Simulation summary

| Crystal | Space group | Case | Method | Lowest zone-centre optic mode frequency (negative when imaginary) [cm⁻¹] |
|---|---|---|---|---|
| GeSi<sub>7</sub> | P-4m2 | under biaxial strain of -3% in the (001) plane, other dimensions fixed | Tersoff (force field) | 135.4 |